First-principles data

Ge4O2SeTe (space group Pm)
functional: optB86b-vdW
volume per atom: 21.0 Å³/atom

wurtzite-stannite Cu2MnGeS4
functional: PBE
volume per atom: 19.4 Å³/atom

FeCo2 (space group P-3m1)
functional: SevenNet-0 (machine-learned potential)
remark: doubtful: it relaxed to a cell whose proportions differ from the given one's by over 8%
volume per atom: 10.8 Å³/atom

Al2GaSe2S (space group Cm, monoclinic)
functional: PBE+D3(BJ)
volume per atom: 23.5 Å³/atom